First-principles data

Ga adatom on Cu(111) | r²SCAN+rVV10 (remark: this method missed its lab check on metal adatoms) | adsorption energy from the free atom (negative if bound): -3.016 eV